When As substituting for S (site 4 of 5) in MgZn7S5Te3 [Cm] (1 in 10) is calculated with r2SCAN meta-GGA, the lattice constant a is 27.54 Å, the lattice constant b is 3.963 Å, the lattice constant c is 7.068 Å, the mean distance from the doped site to its 4 nearest neighbours is 2.396 Å and the change in volume per atom is 0.533 %. When undoped Cu2ZnSiS4 (orthorhombic, wurtzite-derived, Pmn21) is measured, the band gap is 3.04 eV. When a substitutional Sc impurity at the Zn site in copper zinc silicon sulfide (Cu2ZnSiS4) [Pmn21] (substituted fraction x = 1/4) is calculated with CAM-B3LYP (remark: doubtful), the computed widest gap near the Fermi level is 3.911 eV. When a substitutional Au impurity at the Nb site in Nb3Te4 [P63/m] (substituted fraction x = 1/12) is calculated with HSE06 hybrid DFT, the substitution energy is 2.0 eV. We ran EV93 on a neutral Ag antisite on the Se site in Ag2Ba2SeTeF2 [P4mm] (32-atom supercell) and found that its computed gap between filled and empty levels is 0.000 eV. We ran HSEsol on the (101) surface plane of GaCuZr4 [P4/mcc] (8.1 Å thick) and found that its density of states within about 0.2 eV of the Fermi level is 0.705 states/eV per atom. When the (100) surface plane of SnNi5 [Cmmm] (3.7 Å thick) is calculated with BEEF-vdW (remark: doubtful), the net moment is 0.4 μB per atom. When the (110) surface plane of ZnCr4V5 [P4/mmm] (6.2 Å thick) is calculated with DFT (PBEsol), the density of states within about 0.2 eV of the Fermi level is 1.192 states/eV per atom. We ran r2SCAN meta-GGA on the (11-20) surface plane of Hg3MgTe4 [R3m] (6.9 Å thick) and found that its electron affinity is 3.9 eV. When the (110) surface of Fr2NiCl6 [Fm-3m] (3.6 Å film) is calculated with r2SCAN+rVV10, the ionization potential is 6.8 eV. We ran r2SCAN meta-GGA on CsAg2Br3 [Cmcm] and found that its lattice constant a is 10.58 Å, its lattice constant b is 13.56 Å and its lattice constant c is 5.817 Å. When PdAuNiSn2 [P3m1] is calculated with AM05, the density of states within about 0.4 eV of the Fermi level is 0.384 states/eV per atom. When a neutral Mg-on-La antisite in MgLa3O [Pm-3m] (40-atom cell) is calculated with r2SCAN+SOC, the density of states within about 0.4 eV of the Fermi level is 0.811 states/eV per atom. We ran WC on the neutral Cd self-interstitial in Cd5B3O9Cl [Cm] (relative to the pure elements, supercell of 36 atoms) (remark: doubtful: it includes the strain energy of another functional's geometry) and found that its defect formation energy is 3.7 eV. We ran DFT (PBEsol) on the (100) surface plane of TaHf2Ca3N6 [C2/m] (6.9 Å thick) and found that its surface energy is 1.2 J/m². We ran mBEEF on the neutral Cl self-interstitial in PdLiKCl6 [P312] (27-atom supercell) and found that its net spin moment of the cell is 1 μB and its largest spin moment on one atom is 0.247 μB. We ran r2SCAN meta-GGA on a free-standing 2D crystal of Bi2Sb2Te3Se3 and found that its mean distance to the nearest neighbour is 2.900 Å, its height between the outermost atoms is 7.646 Å, its lattice constant a is 4.220 Å, its lattice constant b is 7.279 Å, its mean distance from Te to its 3 nearest neighbours is 3.060 Å and its mean distance from Se to its 3 nearest neighbours is 2.912 Å. We ran r2SCAN meta-GGA on the (101) surface plane of PtV [P4/mmm] (6.6 Å thick) and found that its work function is 5.0 eV. When Pd substituting for Ag in Sr4Ag [R-3m] (1 in 7) is calculated with HSE06 hybrid DFT, the substitution energy is -1.4 eV. When Ga3Cu2Sc [P6/mmm] is calculated with LDA (VWN), the density of states within about 0.4 eV of the Fermi level is 0.315 states/eV per atom. We ran HISS on the (010) surface of Ti3C2O [C2/m] (4.5 Å film) and found that its computed band gap is 0.0 eV. We ran DFT (PBEsol) on IrPdV14 [Pm-3m] and found that its transverse speed of sound in a polycrystal is 2.629 km/s and its elastic Debye temperature is 375.8 K. We ran DFT (PBEsol) on the (10-10) surface plane of Ga3PdSc2 [P63/mmc] (9.1 Å thick) and found that its surface energy is 1.3 J/m². We ran HSE06 hybrid DFT on the (100) surface of MgAg2SiS4 [I-42m] (8.2 Å film) and found that its electron affinity is 4.7 eV. We ran LAK on a substitutional P impurity at the S site (site 2 of 5) in Cd4MgS5 [Cm] (substituted fraction x = 1/15) and found that its largest spin moment on one atom is 0.309 μB.